{"compound": "aqueous reaction HF + H16Ge10 (SMILES [GeH2]1[GeH]2[GeH2][GeH]3[GeH2][GeH]1[GeH2][GeH]([GeH2]2)[GeH2]3) → H17FGe10 (SMILES [F][GeH]1[GeH2][GeH]2[GeH2][GeH]([GeH3])[GeH2][GeH]([GeH2]1)[GeH2]2)", "system": "pure water as a continuum only, non-dissociated solutes at 1 mol/L", "method": "ωB97M-V/C-PCM//B3LYP-D4", "remark": "checked against only a few measurements", "ΔG at 25 °C [kJ/mol]": 21.7}
{"compound": "the aqueous reaction HF + Si(NH2)3(OSi(OH)3) → Si(OH)(NH2)3 + SiF(OH)3", "system": "undissociated molecules at 1 mol/L in pure water, no explicit solvent", "method": "ωB97M-V/C-PCM//B3LYP-D4", "remark": "checked against only a few measurements", "ΔG at 25 °C [kJ/mol]": -26.4}
{"compound": "reaction H₂O + In(OH)₂(OInCl₂(H₂O))(H₂O) → InCl₂(OH)(H₂O) + In(OH)₃(H₂O) in water", "system": "pure water as a continuum only, non-dissociated solutes at 1 mol/L", "method": "DLPNO-CCSD(T)/CBS//B3LYP-D4 plus ωB97M-V/SMD solvation", "remark": "checked against only a few measurements", "ΔG at 25 °C [kJ/mol]": 41.1}
{"compound": "H₃PO₄ + Hf(OH)₃(OHfF₃) → P(O)(OH)₂(OHfF₃) + Hf(OH)₄ (in water)", "system": "pure water as a continuum only, non-dissociated solutes at 1 mol/L", "method": "DLPNO-CCSD(T)/CBS//B3LYP-D4 plus ωB97M-V/SMD solvation", "remark": "checked against only a few measurements", "ΔG at 25 °C [kJ/mol]": 4.7}
{"compound": "HCl + HfF₃(NH₂) → NH₃ + HfF₃Cl (in water)", "system": "pure water as a continuum only, non-dissociated solutes at 1 mol/L", "method": "PBE0-D3(BJ)/SMD//B3LYP-D4", "remark": "checked against only a few measurements", "ΔG at 25 °C [kJ/mol]": -86.6}
{"compound": "the aqueous reaction H3PO4 + Sn(OH)3(OSnF3) → SnF3(OP(O)(OH)2) + Sn(OH)4", "system": "undissociated molecules at 1 mol/L in pure water, no explicit solvent", "method": "ωB97M-V/SMD//B3LYP-D4", "remark": "checked against only a few measurements", "ΔG at 25 °C [kJ/mol]": 10.0, "electronic reaction energy ΔE [kJ/mol]": 15.4}
{"compound": "HF + AlCl₂(SbH₂)(H₂O) → AlFCl₂(H₂O) + SbH₃ (in water)", "system": "pure water as a continuum only, non-dissociated solutes at 1 mol/L", "method": "PBE0-D3(BJ)/SMD//B3LYP-D4", "remark": "checked against only a few measurements; the continuum hydrates HF too weakly", "ΔG at 25 °C [kJ/mol]": -118.6}
{"compound": "H₂O + Ge(OH)(GeH₃)₂(OGeH₃) → GeH₃(OH) + Ge(OH)₂(GeH₃)₂ (in water)", "system": "pure water as a continuum only, non-dissociated solutes at 1 mol/L", "method": "DLPNO-CCSD(T)/CBS//B3LYP-D4 plus ωB97M-V/SMD solvation", "remark": "checked against only a few measurements", "ΔG at 25 °C [kJ/mol]": -2.5}
{"compound": "reaction HF + Ga(OH)₂(NHGaF(OH)(H₂O))(H₂O) → Ga(OH)₂(NH₂)(H₂O) + GaF₂(OH)(H₂O) in water", "system": "pure water as a continuum only, non-dissociated solutes at 1 mol/L", "method": "ωB97M-V/C-PCM//B3LYP-D4", "remark": "checked against only a few measurements", "ΔG at 25 °C [kJ/mol]": -31.4}
{"compound": "SiF₂(NHSiH₃)₂ + H₂O₂ → SiH₃(NH₂) + SiF₂(OOH)(NHSiH₃) (in water)", "system": "pure water as a continuum only, non-dissociated solutes at 1 mol/L", "method": "ωB97M-V/C-PCM//B3LYP-D4", "remark": "checked against only a few measurements", "ΔG at 25 °C [kJ/mol]": -6.5}
{"compound": "HBr + Cd(OH)(TeH)(H₂O)₂ → CdBr(OH)(H₂O)₂ + TeH₂ (in water)", "system": "pure water as a continuum only, non-dissociated solutes at 1 mol/L", "method": "ωB97M-V/C-PCM//B3LYP-D4", "remark": "checked against only a few measurements", "ΔG at 25 °C [kJ/mol]": -28.5}
{"compound": "SiF₃(NHBH₂) + H₂O → BH₂(NH₂) + SiF₃(OH) (in water)", "system": "pure water as a continuum only, non-dissociated solutes at 1 mol/L", "method": "ωB97M-V/SMD//B3LYP-D4", "remark": "checked against only a few measurements", "ΔG at 25 °C [kJ/mol]": -55.1, "electronic reaction energy ΔE [kJ/mol]": -44.0}